First-principles data

formula & space group & case & method & remark & result & experiment \\
\hline
orthorhombic HfZrTi$_2$Ta$_4$Ge$_4$ & Amm2, no. 38 & under 4 GPa & HSE06 & - & density of states within about 0.4 eV of the Fermi level 0.393 states/eV per atom & - \\
fct CoPt & - & -2.4% [110] uniaxial strain & MACE-MPA-0 (machine-learned potential) & - & energy relative to the unstrained cell 5.203 meV/atom; uniaxial stress, positive in tension -5.062 GPa & - \\
B3 BeTe & - & - & AFQMC & - & bulk modulus 61 GPa & bulk modulus 66.8 GPa \\
CoFeTe2 & P-3m1 & - & HSE06 & - & volume 18 Å³ per atom & - \\
cubic Au$_2$Al & Fm$\bar{3}$m, no. 225 & - & EAM (force field) & - & volume 19 Å³ per atom & - \\
CaTl2O2 & R-3m & - & rev-vdW-DF2 & - & formation energy -1.7 eV per atom & - \\
monoclinic Hf$_2$ZrMoSe$_8$ & C2/m, no. 12 & - & BEEF-vdW & not the ground state & net magnetic moment 0.0 μB per atom & - \\
Au3VS2Te2 & Cmm2 & - & PET-MAD-S 1.6 (machine-learned potential) & - & lowest optical phonon at the zone centre (negative if imaginary) 28.53 cm⁻¹; mean lattice thermal conductivity at 300 K 0.717 W/(m K); mean lattice thermal conductivity at 300 K with a single isotope of each element 0.718 W/(m K) & - \\
tetragonal Mn$_2$Au$_3$Cu & P4/mmm, no. 123 & - & HSEsol & doubtful: it relaxed to a cell whose proportions differ from the given one's by over 8% & volume 16 Å³ per atom & - \\
wurtzite AlP & - & under 1 GPa & DD-RSH-CAM & - & calculated smallest direct gap 3.291 eV & AlP (phase not stated) at ambient pressure: smallest direct gap 3.62 eV (77 K) \\
Mg2HgZnTe2S2 & Fmm2 & - & GGA-PBEsol & - & transverse speed of sound in a polycrystal 1.839 km/s; elastic Debye temperature 205.4 K & - \\
HfW3Se7Te & P3m1 & - & HSE06+D3(BJ) & - & calculated band gap 0.0 eV & - \\